{"formula": "Cu4SiGeS6", "sg": "P1, no. 1", "xc": "DFT-LDA", "remark": "doubtful: it includes the strain energy of another functional's geometry", "energy of mixing from Cu2SiS3 and Cu2GeS3 in the Cc structure [meV/atom]": -0.102}